Calculated properties

diamond cubic Si, complex of nitrogen on a lattice site and antimony on a lattice site, charge 0, atom: Sb with 3 Si at 2.54 to 2.55 Å and 1 N at 3.06 Å, part of the defect / r2SCAN ΔSCF (remark: such values missed their lab check, which had only other elements; one k-point can split like atoms by about 0.3 eV) / Sb 3d BE shift referenced to the antimony-on-silicon defect with charge +1: -1.20 eV / initial-state contribution to the Sb 3d core-level shift relative to substitutional Sb on the Si site in charge state +1: -1.18 eV / core-hole screening contribution to the Sb 3d binding-energy shift with respect to substitutional Sb_Si with charge +1: -0.02 eV